When an In atom (bonded to 5 O; 3.18 Å from the defect) at interstitial H (charge -1; as H on metal; nearest metals In at 1.9 Å, In at 2.3 Å, Ga at 3.2 Å, In at 3.2 Å and In at 3.3 Å) in amorphous InGaZnO4 of low density (5.53 g/cm³) is calculated with r2SCAN meta-GGA (remark: not checked against measurements; a learned potential made the glass; usually not the lowest form at this charge; without the cell's charged background, about 0.2 eV higher per unit of positive charge; with the core hole its sign may differ), the initial-state In 1s core-level shift (CLS) from the mean In binding energy in the defect-free film is -0.17 eV and the initial-state indium 1s core-electron binding energy minus that of the same atom without the defect is -0.05 eV.